DFT results

[r²SCAN] rhombohedral CaZn2SeO6 (R-3, #148), in the CaZn2TeO6 lattice: lowest optical phonon at the zone centre (negative if imaginary) = 28.01 cm⁻¹, mean electronic relative permittivity = 3.879, long-wavelength refractive index (mean over directions) = 1.970, birefringence (extraordinary less ordinary index) = -0.179
[MACE-MPA-0 (machine-learned potential)] tetragonal TiRuAu2 (P4/mmm, #123): volume = 16.0 Å³/atom
[GGA-PBEsol] trigonal Pb2HgZn3O6 (P3m1, #156): formation energy = -0.97 eV/atom
[SevenNet-0 (machine-learned potential)] orthorhombic LuPdP (Amm2, #38): highest zone-centre vibration of the computed cell = 317.8 cm⁻¹
[GFN1-xTB (tight binding)] SnSi9 (I-4): hole mass (harmonic mean over directions) = 0.274 m_e, shear modulus (Hill average) = 43.45 GPa, Young's modulus (Hill average) = 111.5 GPa, elastic constant C11 = 135.4 GPa, elastic constant C12 = 56.49 GPa
[WC] hexagonal K2TiH6 (P-62m, #189): hole mass (harmonic mean over directions) = 2.801 m_e, shear modulus (Hill average) = 27.43 GPa, Young's modulus (Hill average) = 67.42 GPa, elastic constant C11 = 78.67 GPa, elastic constant C12 = 27.18 GPa
[AM05] γ-TeO2 (P2_12_12_1, #19), uniaxial strain ∥ [100]: -1.2%: energy relative to the unstrained cell = 0.534 meV/atom, uniaxial stress, positive in tension = -0.556 GPa
[LDA] tetragonal ordered AuBr0.5I0.5 (P-42_1m, #113): hole mass (harmonic mean over directions) = 0.544 m_e
[GGA-PBEsol] rhombohedral ordered Ba0.5Sr0.5F (R-3m, #166), +1.5% (0001) biaxial strain (remark: doubtful): mean Fermi velocity = 2.573 10⁵ m/s
[r²SCAN] tetragonal CdAs2 (I4_122, #98): calculated band gap = 0.62 eV; vs measured: band gap = 1.0 eV (approximate value, crystalline)
[LDA+SOC] hexagonal Ta2Ti2MoP5 (P-6m2, #187): net magnetic moment = 0.00 μB/atom
[MS0] tetragonal Fr2AsIBr4 (I4mm, #107): formation energy = -1.25 eV/atom
[HSE] rhombohedral CaPbS2 (R-3m, #166): calculated band gap = 2.40 eV
[r2SCAN+D4] GaAl4P5 (Imm2), on the lattice of GaAl4As5: calculated smallest direct gap = 2.110 eV
[GGA-PBEsol] rhombohedral ZrNb4VN6 (R3, #146): phonon-limited resistivity at 300 K = 33.3 μΩ cm
[r2SCAN0] Cd3Te2Se (Cm): volume = 32.6 Å³/atom
[HSE] rhombohedral Zr6AlN (R-3, #148): formation energy = -0.58 eV/atom
[LDA] orthorhombic Li3Ag (Cmmm, #65): volume = 15.4 Å³/atom
[GGA-PBEsol] cubic IrCd2 (Fm-3m, #225): density of states within about 0.2 eV of the Fermi level = 0.424 states/eV per atom, mean Fermi velocity = 6.082 10⁵ m/s, shear modulus (Hill average) = 24.64 GPa, Young's modulus (Hill average) = 68.70 GPa, elastic constant C11 = 141.1 GPa, elastic constant C12 = 91.80 GPa
[vdW-DF2] tetragonal RuWCN (I4_1md, #109): calculated band gap = 0.00 eV
[HSE12] monoclinic ZnCd2O3 (Cc, #9): calculated band gap = 1.69 eV
[PBEsol+DMFT] tetragonal SrYRu2Ge2 (P4mm, #99), in the SrCaRu2Ge2 lattice: largest lasting moment of a d shell in the paramagnet = 0.065 μB, largest instantaneous moment of a d shell = 1.448 μB, mass enhancement of the quasiparticles = 1.060
[PET-MAD-S 1.6 (machine-learned potential)] tetragonal InGa2AsBi2 (I-4m2, #119): elastic constant C44 = 31.38 GPa, Poisson's ratio (Hill average) = 0.274, longitudinal speed of sound in a polycrystal = 3.339 km/s, transverse speed of sound in a polycrystal = 1.865 km/s, elastic Debye temperature = 197.2 K
[HSE06+BSE] hexagonal AgAlO2 (P6_3/mmc, #194), ε = +3% along [0001], all other strain components zero: refractive index at 589 nm with excitons = 2.513
[HSE] rhombohedral ZnSiF6 (R-3, #148): volume = 11.8 Å³/atom
[r²SCAN] rhombohedral Ta2GaC (R3m, #160): density of states within about 0.2 eV of the Fermi level = 0.325 states/eV per atom, mean Fermi velocity = 5.882 10⁵ m/s
[r²SCAN] CsCuF5 (C2/m), on the lattice of CsAgF5: calculated band gap = 0.00 eV
[PBEsol on HSE06 bands + spin-orbit coupling] ZnAlAsSe (R3m) (remark: doubtful): hole mobility at 300 K (in the basal plane) = 175.7 cm²/(V s), hole mobility at 300 K (along c) = 53.39 cm²/(V s), hole mobility at 300 K (in the strained plane, on average) = 175.7 cm²/(V s), hole mobility at 300 K (normal to the strained plane) = 53.39 cm²/(V s)
[LDA] monoclinic C2HgN2Se2 (P2_1/c, #14) (remark: without LO-TO splitting): highest zone-center phonon frequency = 2152 cm-1
[LDA] monoclinic BaSiS3 (C2/m, #12): mean electron effective mass = 0.72 m_e
[rVV10] trigonal Hg4Si3GeTe4 (P3m1, #156): elastic constant C33 = 25.16 GPa, elastic constant C44 = 12.24 GPa, highest zone-centre vibration of the computed cell = 224.8 cm⁻¹, energy of mixing from HgGeTe and HgSiTe in the P3m1 structure = -0.576 meV/atom, Poisson's ratio (Hill average) = 0.246, longitudinal speed of sound in a polycrystal = 1.889 km/s
[GGA-PBEsol] rhombohedral Cd2HgZnS4 (R3m, #160), ε = +3% along [1-100], all other strain components zero: lowest optical phonon at the zone centre (negative if imaginary) = 27.77 cm⁻¹